Zr3ON (R3c) was studied in DFT (PBEsol), where its formation energy equals -1.95 eV per atom. Within DFT (PBEsol), AlSiO3 (P-31m) is found to have a formation energy of -2.77 eV per atom. Within optB88-vdW, Mo3Co5 (Cmmm) (remark: doubtful: it includes the strain energy of another functional's geometry) is found to have a formation energy of 0.02 eV per atom. Ca2Sc2Sb2P (I4/mmm) was studied in DFT (PBEsol), where its formation energy equals -1.09 eV per atom. Y3Sc3P2As3Sb (Cm) was studied in r2SCAN meta-GGA, where its formation energy equals -1.62 eV per atom. Within optB86b-vdW, Hf2Zr4GaSb2 (Amm2) (remark: doubtful: it includes the strain energy of another functional's geometry) is found to have a formation energy of -0.63 eV per atom. CuAlSeS (Cc) was studied in MS0, where its formation energy equals -0.78 eV per atom. Within r2SCAN meta-GGA, ordered LiGaSTe0.25Se0.75 (P1) is found to have a formation energy of -1.08 eV per atom. Within PET-OMat-S (machine-learned potential), Ir2CoPtGe4Si4 (P2/m) is found to have a formation energy of -0.31 eV per atom. Hf4ZrS8Te2 (C2/m) was studied in rVV10, where its formation energy equals -1.49 eV per atom. Within r2SCAN meta-GGA, V2GaC (P63/mmc) is found to have a formation energy of -0.62 eV per atom. Pt2AuTe3 (P-3m1) was studied in r2SCAN+SOC (remark: doubtful: it includes the strain energy of another functional's geometry), where its formation energy equals -0.25 eV per atom. Ta4Co5IrAl6 (Fmm2) was studied in PET-OMat-S (machine-learned potential), where its formation energy equals -0.25 eV per atom. Within HSE06 hybrid DFT, LuIrAl (P-62m) (remark: doubtful: it includes the strain energy of another functional's geometry) is found to have a formation energy of -1.04 eV per atom. Within r2SCAN meta-GGA, Fe5Ag2Pt2Ni (Pmm2) (remark: doubtful: it includes the strain energy of another functional's geometry) is found to have a formation energy of 0.02 eV per atom. Within r2SCAN meta-GGA, ordered TiAuAl0.25In0.75 (Imm2) is found to have a formation energy of -0.37 eV per atom.